Calculated properties

When orthorhombic AlCuAu2 [Cmmm] is calculated with PBEsol (remark: doubtful: it relaxed to a cell whose proportions differ from the given one's by over 8%), the density of states N(E) averaged over approximately EF ± 0.2 eV is 0.281 states/eV per atom, the ⟨vF⟩ is 11.02 10⁵ m/s, the shear modulus (VRH average) is 31.20 GPa, the Hill-averaged Young's modulus is 87.81 GPa, the direction-averaged ωp is 8.057 eV and the ωp (basal plane) is 8.166 eV.
We ran r2SCAN on rhombohedral ordered Cd0.6Hg0.4Se0.2Te0.8 [R3m] and found that its calculated direct gap Eg,dir is 0.227 eV.
We ran EV93 on monoclinic ordered Sc1.5Al1.5NO3 [C2/m] and found that its one-third of the trace of the high-frequency dielectric tensor is 4.497 and its polarization-averaged long-wavelength refractive index is 2.121.
When monoclinic GeCu2O4 [C2/c] (uniaxially strained by -1.2% along [100]) is calculated with LDA, the calculated energy band gap is 0.00 eV.
We ran LDA on rhombohedral Pd4Mo [R-3m] and found that its density of states N(E) averaged over approximately EF ± 0.2 eV is 1.328 states/eV per atom.
We ran rVV10 on trigonal BiTeI [P3m1] and found that its volume per atom is 39.1 A^3/atom.
When orthorhombic Mo2HfN [Cmmm] is calculated with PBEsol, the frequency of the lowest Γ-point optical mode (negative values denote imaginary frequencies) is 111.2 cm^-1.
When hexagonal Ti3Nb3Ge2Si [P-62m] is calculated with r2SCAN (remark: doubtful), the ρab (phonon-limited, 300 K) is 104.6 uOhm cm, the ρc (phonon-limited, 300 K) is 180.3 uOhm cm, the electron-phonon coupling constant λ is 0.441 and the electron mean free path λ (300 K) is 2.459 nm.